DFT results

Rb2TlPO4 (Imm2) by mTASK → electron effective mass 1.49 mₑ
KLiS (P4/nmm), on the lattice of RbLiS by PBEsol → electron effective mass 0.33 mₑ
In5GaP6 (P3m1) by PBEsol → electron effective mass 0.07 mₑ
Mg3Cd3SeTe5 (P3m1) by PBEsol → electron effective mass 0.12 mₑ
ZnSbO2F (P2_1/m) by rVV10 → electron effective mass 0.70 mₑ
HgMg3S2Te2 (P3m1) by r²SCAN+SOC → electron effective mass 0.17 mₑ
ZrTeSe4 (C2/m) by optB88-vdW → electron effective mass 0.12 mₑ
Li4ZnN2 (R-3m) by PBEsol → electron effective mass 0.63 mₑ